{"compound": "the Σ3 (22-1)/(001)[1-10] asymmetric tilt grain boundary in fcc Cu", "method": "GGA-PBEsol", "remark": "the same calculation in r2SCAN missed its lab check", "excess energy of the grain boundary per unit area [J m-2]": 0.661}
{"compound": "MoSi2(10-11) surface reaction SiH2F2* → SiH2F* + F* (hexagonal crystal structure, Si-terminated slab)", "method": "harmonic transition-state theory on r²SCAN+rVV10//rev-vdW-DF2", "remark": "the same calculation in rev-vdW-DF2 missed its lab check on barriers; the surface itself rearranges; a pose with a barely broken bond is lower", "log10(k_rev/s⁻¹) at 300 °C, per site at unit coverages": 2.0}
{"compound": "substitutional As on the Si site at the Si-terminated CoSi2(111)/N-terminated WC-type TaN(0001) coincidence interface", "system": "substituting for Si 3.6 Å from the interface plane, one solute atom per 0.86 nm², matched at 7:12 surface cells, rotated by 10.9°, TaN strained by -2.2% and -2.2%", "method": "r²SCAN", "remark": "not checked against measurements; an idealized interface, with no sites tried inside the TaN; a lower structure may exist; the clean interface may be only metastable", "segregation energy relative to a substitutional site in bulk CoSi2 (negative = favorable segregation) [eV]": 0.11}
{"compound": "Al1 Mg1 Y1", "space_group": "P-62m", "system": "r2SCAN structure", "method": "r²SCAN + Boltzmann transport with a constant relaxation time", "remark": "this method missed its lab check on Hall coefficients for a constant mean free path; the mean Hall coefficient's sign depends on the scattering that is assumed; so anisotropic that a polycrystal's value can lie far from the mean", "low-field ordinary Hall constant at 295 K for a field applied along the a direction (positive if hole-like) [×10⁻¹⁰ m³/C]": -13.1, "RH (ordinary, B → 0, B ∥ c, T = 295 K, negative if electron-like) [×10⁻¹⁰ m³/C]": 50.1, "direction-averaged initial slope dρ_H/dB of the ordinary Hall resistivity at 295 K (negative if electron-like) [×10⁻¹⁰ m³/C]": 7.96}
{"compound": "a-In–Ga–Zn–O with cation ratio In:Ga:Zn = 1:1:2", "system": "H atom (neighbours Zn at 1.69 Å (which has 3 O), Zn at 1.75 Å (4 O); nearest O at 2.53 and 2.77 Å) at an O vacancy holding two H (charge +1; as two H on metals; the missing O was bonded to 1 In and 3 Zn; nearest metals Zn at 1.8 Å, Zn at 2.1 Å, In at 2.1 Å, Zn at 2.6 Å and Zn at 3.5 Å)", "method": "LAK on r²SCAN geometries", "remark": "a learned potential made the glass; this form is never the stable one in HSE06", "l = 0 component of the spin population in the atom's PAW augmentation sphere [electrons]": 0.091}
{"compound": "Hdmpd adsorbed on Ru(10-15)", "system": "Hdmpd: 2,4-dimethyl-1,3-pentadiene", "method": "detailed balance with unit sticking on r²SCAN+rVV10//rev-vdW-DF2", "remark": "the same calculation in rev-vdW-DF2 missed its lab check on binding energies", "common logarithm of the desorption rate coefficient k_des in s⁻¹ at 200 °C": -20.1, "common logarithm of the desorption rate coefficient k_des in s⁻¹ at 300 °C": -13.3, "common logarithm of the desorption rate coefficient k_des in s⁻¹ at 400 °C": -8.6}
{"compound": "Al + Bi system (two neutral atoms in free space)", "system": "lowest electronic state found, positive if the Bi end is positive", "method": "scalar-relativistic r²SCAN", "μ at 1.2 Å separation [D]": -0.39, "μ at 1.3 Å separation [D]": -0.55, "μ at 1.4 Å separation [D]": -0.74, "μ at 1.5 Å separation [D]": -0.95, "μ at 1.6 Å separation [D]": -1.18, "μ at 1.8 Å separation [D]": -1.61}
{"compound": "the reaction W(C2H4)* → W* + C2H4* on W(110)", "method": "optB88-vdW//rev-vdW-DF2", "remark": "this method puts whole depositions too far uphill", "ΔE_rxn (species adsorbed separately) [eV]": -0.11}
{"compound": "gas-phase reaction of Al(CH3)2Cl with HN(CH3)2 to form Al(N(CH3)2)(CH3)2 by proton transfer and HCl elimination", "method": "r²SCAN-D4//ωB97X-D3(BJ)", "enthalpy change from reactants to products at 298 K [kJ/mol]": 74.8}
{"compound": "Ga in place of one Ni atom in the top plane of the ferromagnetic Ni(111) surface", "method": "BEEF-vdW on rescaled rev-vdW-DF2 geometries", "remark": "the same calculation in rev-vdW-DF2 missed its lab check on pure metals", "substitutional formation energy E_f (μ_Ga from gaseous GaH3 minus 3/2 H2, μ_Ni from ferromagnetic solid Ni) [eV]": -2.81, "seg. energy (ref. like site at depth 4.0 Å, negative favors this site) [eV]": -0.53}
{"compound": "Pt", "space_group": "Fm-3m", "system": "freestanding (110) thin film (t = 1.11 nm), 8 atomic layers, 300 K, current along [1-10]", "method": "PBEsol + non-self-consistent spin-orbit coupling", "remark": "not checked against measurements", "ballistic conductance per unit width G/W [G₀/nm]": 19.8, "ballistic electrical conductance divided by cross-section area [×10¹⁵ S/m²]": 1.39, "ballistic conductance per area normalized to the bulk value": 0.787, "electrical conductivity normalized to the bulk value for the same constant relaxation time": 0.594}
{"compound": "gaseous hydrogen sulfide (H2S)", "system": "S atom (bonded to 2 H), isolated molecule", "method": "r²SCAN+rVV10", "interatomic distance between bonded S and H atoms [Å]": 1.34}
{"compound": "α-Al2O3", "space_group": "R-3c", "system": "hydrogen substituting for oxygen (HO), charge +1, no free-carrier scattering, 1e20 defects/cm³", "method": "PBEsol (partly with r²SCAN force constants) + T-matrix and Boltzmann transport", "remark": "the same calculation in r2SCAN missed its lab check on dopants that give free carriers; the defect's scattering is probably a little low", "average phonon-defect scattering rate at 2 THz [ns⁻¹]": 0.32, "average phonon-defect scattering rate at 3 THz [ns⁻¹]": 1.7, "average phonon-defect scattering rate at 4 THz [ns⁻¹]": 5.7, "average phonon-defect scattering rate at 6 THz [ns⁻¹]": 34, "average phonon-defect scattering rate at 8 THz [ns⁻¹]": 62, "average phonon-defect scattering rate at 12 THz [ns⁻¹]": 89}
{"compound": "amorphous In-Ga-Zn oxide (In:Ga:Zn = 5:1:3)", "system": "Zn atom (bonded to 4 O at 1.91 to 1.99 Å), defect-free, quenched sample 1", "method": "r²SCAN", "remark": "such values missed their lab check; a learned potential made the glass", "⁶⁷Zn NMR quadrupolar coupling parameter C_Q [MHz]": -14.2, "quadrupolar asymmetry": 0.55}
{"compound": "HCl-induced splitting of Ti(OH)3-OTi(OH)3 (TiO2 model cluster) at its Ti–O bond under aqueous conditions", "system": "3 further explicit waters, etchant at 1 mol/L, its parts already together, a path on which the metal first binds the new group", "method": "ωB97M-V/C-PCM//B3LYP-D4", "remark": "this method missed its lab check; the change with temperature is unreliable; the metal has fewer neighbors than in many solids, so may react far more easily than its film; the metal may hold too few waters; ωB97M-V's barriers on metals are below measured ones; forms with a further bridge, which can be much lower, were left out", "log10 of the pseudo-first-order Eyring rate constant per bond in s⁻¹ at 80 °C and 1 mol/L preassociated etchant": 4.7}
{"compound": "wurtzite GaN with Dy on 33.3% of the cation sites", "system": "stress-free, one quasi-random Ga32Dy16N48 cell", "method": "HSE06", "remark": "not checked against measurements", "thickness-extensional coupling factor squared, k_t² [%]": 9.2}